Computed values

[PBEsol] Sn2Ge3Se2TeS2 [Cm, #8]: mean distance from Te to its 6 nearest neighbours = 2.976 Å, mean distance from S to its 6 nearest neighbours = 2.851 Å
[HSE06] Ca6SeTe2S3 [C2, #5]: mean distance from Te to its 6 nearest neighbours = 3.087 Å, mean distance from S to its 6 nearest neighbours = 2.931 Å
[r2SCAN] MgPb2SnTeS3 [Pm]: mean distance from Te to its 6 nearest neighbours = 3.124 Å, mean distance from S to its 6 nearest neighbours = 2.971 Å
[r2SCAN] Rb2LaBiTe2S2 [P2/m, #10]: mean distance from Te to its 6 nearest neighbours = 3.310 Å, mean distance from S to its 6 nearest neighbours = 3.340 Å
[r2SCAN] Sr2CaSnTeSe3 [Pm, #6]: mean distance from Te to its 6 nearest neighbours = 3.196 Å, mean distance from Se to its 6 nearest neighbours = 3.107 Å
[r2SCAN] Y6Si3TeS2 [C2/m, #12]: mean distance from Te to its 6 nearest neighbours = 2.989 Å, mean distance from S to its 6 nearest neighbours = 2.863 Å
[HSE06] SrCa2Te2Se [C2/m, #12]: mean distance from Te to its 6 nearest neighbours = 3.199 Å, mean distance from Se to its 6 nearest neighbours = 3.126 Å
[r2SCAN] Pb3CdTe2S2 [Pmmm, #47]: mean distance from Te to its 6 nearest neighbours = 3.092 Å